| crystal | symmetry | system | functional | calculated minimum direct energy gap [eV] |
|---|---|---|---|---|
| S7SeSn4 | #160 | - | HSE03 | 1.553 |
| O6Pb2SnZr | #8 | - | HSE06@PBE | 3.675 |
| S2SeZn3 | #156 | under an applied pressure of 4 GPa | vdW-DF2 | 1.320 |
| AlO3Y | #74 | - | GW (G₀W₀@PBE) | 6.370 |